crystal & symmetry & case & theory & remark & result \\
\hline
aqueous [Hg(C3H4N2)2(H2O)2]²⁺ & - & distorted seesaw, singlet, ligand bound by 2 ring N, protonated at ring N ×2; ligand, in any protonation state: pyrazole & B3LYP-D4/C-PCM with no outer waters & - & highest harmonic vibrational frequency 3842 1/cm \\
clean Ta(110) surface & - & F atom (in F3Si; bonded to Si, and to Ta of the surface; one of 2 alike) of reacted SiF4 (split into F3Si (on Ta) and F (on Ta)), adsorbed at an areal density of 0.81/nm² & r²SCAN+rVV10 & other products may be lower & fluorine–silicon bond length 1.70 Å; F–Ta(surf) bond length 2.26 Å; Δz above the uppermost heavy atom of the adsorbate-free surface 2.4 Å \\
rhombohedral yttrium oxide fluoride & #166 & Bi atom occupying an Y lattice site & DD-RSH-CAM & - & closest bismuth–oxygen distance, charge state +2 1.98 Å; Bi off-site displacement, q = +2 0.15 Å; closest bismuth–oxygen distance, charge state +1 2.12 Å; Bi off-site displacement, q = +1 0.19 Å; closest bismuth–oxygen distance, charge state 0 2.14 Å; Bi off-site displacement, q = 0 0.11 Å \\
α-Al2O3 & R-3c & Si on Al's site next to interstitial O, charge +1, C1 symmetry, local vibrational mode: the highest of 2, an asymmetric O-O-Si stretch & HSE06 at r²SCAN's lattice & its lab check passed, but had no case like this & harmonic vibrational frequency 1246 1/cm \\
Ga-Zn-O in the amorphous phase (Ga:Zn at. ratio 5:1) & - & O atom (bonded to 2 Ga and 1 Zn; 2.92 Å from the defect) at interstitial H (charge +1; as a hydroxyl; nearest metals Ga at 2.4 Å, Ga at 2.4 Å, Ga at 2.5 Å, Ga at 2.9 Å and Zn at 3.1 Å) & DFT-r2SCAN & not checked against measurements; a learned potential made the glass; without the cell's charged background, about 0.2 eV higher per unit of positive charge; with the core hole its sign may differ & initial-state O 1s core-level binding energy shift relative to the O average in the defect-free film -0.59 eV; defect-induced initial-state shift in the O 1s binding energy of the same atom -0.05 eV \\
one Rh atom filling a single Si vacancy in the top atomic layer of the Si-terminated (10$\bar{1}$2) facet of TaSi$_{2}$ & - & relaxed Rh position: off-site & r²SCAN+rVV10 on rescaled rev-vdW-DF2 geometries & the same calculation in rev-vdW-DF2 missed its lab check on pure metals & formation energy of substitutional Rh on the Si site (referenced to the elemental solids) 1.21 eV; energy of the impurity at this site relative to the same kind of site 4.2 Å deep (negative means more stable here) -0.05 eV \\
bare (110) surface of RuAl & - & ordered monolayer of the amine C12H27N (R-NH2 → RNH2*, R = dodecyl), packing density 5.32 molecules/nm², 2 per supercell & optB88-vdW on rev-vdW-DF2 geometries & this kind of calculation missed its lab check; r2SCAN+rVV10's magnetism here may be an artefact; such changes were mostly too negative; noisy by about 0.05 eV; its size may be too small, as electrons may leak into the layer & work function change upon coating -3.17 eV \\
bare Co(0001) surface & - & ordered monolayer of the carboxylic acid C12H24O3 (R-COOH → RCOO* + ½ H2, R = 11-hydroxyundecyl), packing density 4.76 molecules/nm², 1 per supercell & BEEF-vdW on rev-vdW-DF2 geometries & this kind of calculation missed its lab check; such changes were mostly too negative & work function change upon coating -1.98 eV \\
SiFCH$_{3}$* dissociation into CH$_{3}$* and SiF* on Pt(111) & - & - & rev-vdW-DF2 & this method missed its lab check & activation energy from the adsorbed reactant 0.54 eV \\
C$_{2}$H$_{2}$* → CHC* + H* on Ir(100) & - & - & harmonic transition-state theory on rev-vdW-DF2 & this method missed its lab check on barriers & log10 of the forward rate constant in s⁻¹ at 200 °C 4.5; log10 of the forward rate constant in s⁻¹ at 300 °C 6.1; log10 of the forward rate constant in s⁻¹ at 400 °C 7.2; log10 of the reverse rate constant in s⁻¹ at 300 °C, per site at unit coverages 6.5; reactive sticking coefficient at 300 °C (log10) 0.0 \\
free-standing (111) slab of polar orthorhombic (Pca21) ZrO$_{2}$ with 10 cation layers & - & polarization along c, 1 OH⁻ adsorbed on the positive surface and 1 H⁺ on the negative surface per 46 Å² cell & LDA on r²SCAN+rVV10 geometries & not checked against measurements; the bare film is only metastable & E$_{ads}$ per charge pair put on the faces of the bare film by taking up H$_{2}$O (negative if favourable) -3.414 eV \\
ZrCl$_{4}$/D0_23-ZrAl$_{3}$(110) (Al-terminated) & - & - & rev-vdW-DF2 & - & ZPE change on adsorption 0.02 eV; sum of net atomic Bader charges over the adsorbate -1.52 e; adsorption-induced work function change at a coverage of one adsorbate per 1.47 nm² 0.18 eV; highest harmonic vibrational frequency of the adsorbate 292 1/cm \\
shorted capacitor of wurtzite Al0.67Sc0.33N (0001) on Mo(110) and under Ru(0001) & - & 8 cation planes thick, ordered alloy with zigzag chains of the rarer cation, bcc Mo and hcp Ru strained to fit the film, abrupt single-domain model, polarized away from the top interface, planes counted from the interface that the polarization points away from & r²SCAN+rVV10 & not checked against measurements & out-of-plane polar cation–anion displacement in cation layer 1 0.48 Å; out-of-plane polar cation–anion displacement in cation layer 2 0.49 Å; out-of-plane polar cation–anion displacement in cation layer 3 0.50 Å; out-of-plane polar cation–anion displacement in cation layer 4 0.50 Å; out-of-plane polar cation–anion displacement in cation layer 5 0.50 Å; out-of-plane polar cation–anion displacement in cation layer 6 0.50 Å \\
initially bare Mo(110), then modified (added F: 1.2 per nm²) & - & recoil ejection of F from the surface, kick along the outward normal to the F atom, which has 3 F-Mo bonds to the surface and is outermost, 0.84 nm² cell at 0 K & r²SCAN+rVV10 on r²SCAN geometries & the same calculation in r2SCAN missed its lab check on differences between elements' cohesive energies & vertical dissociation energy for removing a neutral fluorine atom at fixed geometry 5.29 eV \\
NH$_{2}$/H-terminated GaN(10$\bar{1}$0) (one NH$_{2}$ on each top-layer Ga, one H on each top-layer N) & - & Ga atom (in CH5GaN; bonded to N and C, and to 2 N of the surface) of the adsorbed product of the step N-GaMe2* + NH3 → N-GaMe(NH2)* + CH4 (earlier: GaMe3 binds at N-H and loses Me as CH4), adsorbed at an areal density of 1.01/nm² & HSE06 ΔSCF on r²SCAN+rVV10 geometries & its lab check passed, but had no case like this; its calibration, in a metal, may not carry over; the product may have lower forms & Ga 2p3/2 BE (vs. E$_{vac}$ of the adsorbate-free surface, one-point calibration to experiment) 1121.15 eV \\
SiHI2 adsorbed on Si-terminated CoSi2(111) precovered with 2.7 Me-amd per nm² & - & 1.49 nm² cell, Me-amd: N,N'-dimethylacetamidinate & rev-vdW-DF2 & the layer rearranges into a higher form than its reference, and a lower one may exist; the layer has a lower arrangement that the search missed & d$_{min}$(Si–Co), adsorbate Si to surface Co 2.25 Å; shortest bond from adsorbate Si to surface Si 2.65 Å; maximum I-Si bond length within the adsorbate 2.70 Å; Si-H bond length of the adsorbed species 1.51 Å \\
SiO$_{2}$ glass with six Si atoms per OH group (represented by Si$_{36}$O$_{75}$H$_{6}$) & - & reaction Si-O + HBr → Si-Br + H-O of one molecule with one Si-O bond, single reaction site picked for a low TS: breaking bond 1.64 Å, first shell of attacked Si 4 O, first shell of leaving O 2 Si, angle at leaving atom 125° & r²SCAN on r²SCAN+rVV10 geometries & the same calculation in r2SCAN+rVV10 missed its lab check on reaction energies; the glass is a bond-switching model & reaction energy relative to the gas-phase molecule and the pristine glass (negative = exothermic) 0.59 eV \\
Si dangling bond (backed by three N) with the Si replaced by As, near the interface of Si$_{3}$N$_{4}$ on the polar faces of GaN & - & 1.0 Å into amorphous Si$_{3}$N$_{4}$ from interface 2 (N face, (000$\bar{1}$), of GaN) & TASK & one site in one model; one charge is only metastable; the glass itself may hold the carrier; includes a wider rearrangement of the stack; the same calculation in HSE06 missed its lab check & +1/0 trap level above the GaN valence band edge -0.16 eV \\
an O vacancy holding two H in amorphous In-Ga-Zn oxide (In:Ga:Zn = 2:1:1) & - & mean over sites & HSE06 + transition-state theory with r²SCAN prefactors & a learned potential made the glass; not checked against measurements; a larger cell would probably lower r2SCAN's barrier at some sites & log10 of the rate per second for two metal-bound H converting to H$_{2}$, lowest-barrier path, charge 0, at 250 °C 0.6 \\
In-Ga-O in the amorphous phase (In:Ga at. ratio 1:1) & - & O atom (bonded to 3 In and 1 Ga; to 3 In without the defect; 2.34 Å from the defect) at an O vacancy holding one H (charge +1; as H on metal; the missing O was bonded to 2 In and 1 Ga; nearest metals Ga at 1.7 Å, In at 2.2 Å, In at 2.3 Å, In at 3.6 Å and In at 3.7 Å) & HSE06 on r²SCAN geometries & such values missed their lab check; a learned potential made the glass & oxygen-17 quadrupolar coupling C_Q 2.89 MHz \\
wurtzite AlN & P63mc & Hf on Al's site next to Hf on Al's site, charge -1, spin 1/2, about Cs symmetry, nucleus: Hf with 5 N at 2.04 to 2.93 Å, part of the defect and with the most spin, mean of 2 alike & PBEsol on HSE06 geometries & hardly checked against measurements for such a metal; the orbital term is left out, and may be large; the isotropic part lacks core polarization & ¹⁷⁷Hf isotropic hyperfine parameter a$_{iso}$ 10.4 MHz; dipolar ¹⁷⁷Hf hyperfine coupling constant T (A∥ = a$_{iso}$ + 2T) -7.52 MHz \\
In-Ga-O in the amorphous phase (In:Ga at. ratio 3:1) & - & 11 O atoms (those within 4 Å of the defect) at an O vacancy (charge +2; the missing O was bonded to 3 In; nearest metals In at 2.5 Å, In at 2.6 Å, In at 2.9 Å, Ga at 3.1 Å and In at 3.2 Å) & DFT-r2SCAN & not checked against measurements; a learned potential made the glass; includes a lasting rearrangement of the glass; without the cell's charged background, about 0.2 eV higher per unit of positive charge & mean O 1s binding energy shift in the initial-state approximation, relative to the same atoms without the defect 0.17 eV \\
free-standing (001) slab of polar orthorhombic (Pca21) Hf$_{0.5}$Zr$_{0.5}$O$_{2}$ with 6 cation layers & - & P along c, Hf and Zr in alternate planes, 1×2 periodicity, 2 OH⁻ on the positive polar surface and 2 H⁺ on the negative polar surface, doping 1 Zn_Hf and 1 V_O per 53 Å², dopant sites in the central layers & one-shot HSE06 on r²SCAN+rVV10 orbitals and geometries & not checked against measurements; the doped film is only metastable; includes a rearrangement of a face & dissolution energy of wurtzite ZnO in the host, releasing monoclinic HfO$_{2}$ 0.985 eV per Zn \\
4H-carborundum & - & B atom occupying a Si lattice site complexed with a Mg atom occupying a Si lattice site, polytype 4H, defect charge 0, local symmetry C1 & RPBE at r²SCAN's lattice & the ground state's spin is unsure & defect bond length d_B-C (shortest) 1.666 Å \\